Computed values

Crystal & Symmetry & Method & Remark & Heat of formation [eV per atom] \\
\hline
rhombohedral Hg$_3$Mg$_3$ZnSe$_7$ & R3 & DFT (PBEsol) & - & -0.69 \\
Y2ZnAl & Amm2 & DFT (r2SCAN) & - & -0.42 \\
tetragonal TiPdCu & I4mm & optPBE-vdW & - & -0.43 \\
PdTl2Cl6 & Fm-3m & DFT (LDA) & doubtful: it includes the strain energy of another functional's geometry & -0.87 \\
monoclinic Ba$_2$Cu$_3$AgO$_4$ & C2/m & hybrid DFT (HSE06) & - & -1.35 \\
Cd2SnSiAs4 & I-42m & PBEsol+D3(BJ) & doubtful: it includes the strain energy of another functional's geometry & 0.01 \\
cubic Zr$_6$CuIn & Pm$\bar{3}$ & DFT (LDA) & - & -0.17 \\
monoclinic Cr$_3$Mo$_2$WB$_6$ & C2 & LAK & doubtful: it includes the strain energy of another functional's geometry & -0.29 \\
tetragonal SrPt$_3$P & P4mm & DFT (LDA) & - & -0.87 \\
orthorhombic LaPd$_2$Al & Pmmn & PET-OMat-S (machine-learned potential) & - & -0.88 \\
hexagonal KAuTe & P6$_3$/mmc & DFT (LDA) & - & -0.61 \\
rhombohedral In$_3$GaAs$_3$P & R3m & PET-OMat-S (machine-learned potential) & - & -0.22 \\